Q: What does LDA give for KIF (space group I4/mmm)?
A: The calculated band gap is 0.77 eV.

Task: estimate the LDA result for monoclinic Au2Al2GeO6 (space group C2/m).
Answer: hole mass (harmonic mean over directions) 1.838 m_e

Task: estimate the PBEsol result for cubic Rb2TlAuH6 (space group Fm-3m) (remark: doubtful).
Answer: mean distance from the Tl site to its 2 nearest neighbours 2.450 Å

Q: What does PBEsol+DMFT give for rhombohedral PbCoC2O6 (space group R-3m)?
A: The largest lasting moment of a d shell in the paramagnet is 2.846 μB and the largest instantaneous moment of a d shell is 2.874 μB.

Q: What does r2SCAN give for orthorhombic Co5Ge3 (space group Cmmm)?
A: The net magnetic moment is 0.22 μB per atom.

Q: What does r2SCAN give for orthorhombic Ag2AuCu5 (space group Amm2) (at 15 GPa)?
A: The volume is 12.6 Å³ per atom.

Q: What does rev-vdW-DF2 give for 1T-VTe2 (ε_[0001] = -0.5%, uniaxial)?
A: The lattice constant a is 3.621 Å, the lattice constant c is 6.517 Å, the density is 6.871 g/cm³, the mean distance to the nearest neighbour is 2.694 Å, the shortest distance from Te to its first shell of neighbours is 2.694 Å and the longest distance from Te to its first shell of neighbours is 2.694 Å.
In experiments on unstrained VTe2 (CdI2 type, P-3m1), a = 3.689, c = 6.405 Å.

Task: estimate the HSE06 result for monoclinic Pd5Cu3 (space group C2/m).
Answer: density of states within about 0.4 eV of the Fermi level 0.494 states/eV per atom and energy relative to the P4/mmm structure 71.58 meV/atom